First-principles data

Task: estimate the GGA-PBEsol result for rhombohedral ZnHOF [R3m] (initial space group R3m) (remark: without LO-TO splitting).
Answer: highest phonon wavenumber at q = 0 (without LO–TO splitting) 3152 cm^-1